| crystal | symmetry | system | method | remark | V/N [Å³/atom] |
|---|---|---|---|---|---|
| Ag5Ba2BiS6 | #12 | - | PET-MAD-S 1.6+D3(BJ) (machine-learned potential) | - | 23.2 |
| tungsten monohydride | #194 | -4.5% biaxial strain in the (0001) plane | MACE-MPA-0 (machine-learned potential) | - | 8.7 |
| Ba2TiSnO6 | Fm-3m | at 3 GPa | rigid-ion Morse (force field) | - | 13.2 |
| FeNiP | P-62m | - | HSE06 | doubtful | 11.8 |